Computed values

| formula | symmetry | system | method | remark | result |
|---|---|---|---|---|---|
| trigonal W₄Se₅Te₃ | P3m1, no. 156 | biaxial ε_∥ = +1%, (0001) plane | r2SCAN+D3(BJ) | - | energy relative to the unstrained cell 2.644 meV/atom; mean in-plane stress, positive in tension 1.922 GPa |
| Co3GaVSe8 | R3m | - | PET-OMat-S (machine-learned potential) | - | elastic constant C44 24.95 GPa; Poisson's ratio (Hill average) 0.264; longitudinal speed of sound in a polycrystal 4.193 km/s; transverse speed of sound in a polycrystal 2.373 km/s; elastic Debye temperature 291.6 K |
| orthorhombic PtIrScCa | Amm2, no. 38 | - | TM | doubtful | density of states within about 0.2 eV of the Fermi level 0.413 states/eV per atom; mean Fermi velocity 4.871 10⁵ m/s |
| orthorhombic PtSrO₃ | Cmcm, no. 63 | - | r2SCAN | - | mean electron effective mass 1.30 m_e |
| rhombohedral NiGeO₃ | R3̄, no. 148 | R3̄ chemical order, 62% hetero-pairs | PET-OMat-S (machine-learned potential) | not the ground state | bulk modulus 159 GPa |
| Cs2AuI3Br2 | P-1 | - | PBEsol | doubtful: the gap is so narrow that the bands may be inverted | hole mass (harmonic mean over directions) 0.065 m_e |
| tetragonal LuB₂C₂ | P4/mbm, no. 127 | +3% [110]/[001] shear strain | WC | - | density of states within about 0.2 eV of the Fermi level 0.160 states/eV per atom |
| cubic SnIn₄S₄ | Pa3̄, no. 205 | - | LDA | - | calculated smallest direct gap 1.341 eV |
| hexagonal Sc₅BSn₃ | P6₃/mcm, no. 193 | - | SevenNet-0 (machine-learned potential) | - | formation energy -0.71 eV/atom |
| tetragonal PtPdLa₂Ge₂N₂ | P4̄m2, no. 115 | +1.6% strain applied along the [110] axis | HSE06 | - | calculated band gap 0.00 eV |
| Mo3Co2Ni | P-6m2 | - | r2SCAN | doubtful: the cell is unstable against strain in DFT | elastic constant C11 247.5 GPa; elastic constant C12 321.8 GPa; elastic constant C13 133.1 GPa; elastic constant C33 380.2 GPa; elastic constant C44 82.50 GPa |
| triclinic C₄H₅BrClN₃ | P1̄, no. 2 | biaxial ε_∥ = +1.5%, (001) plane | HISS | - | calculated smallest direct gap 4.007 eV; hole mass (harmonic mean over directions) 1.941 m_e |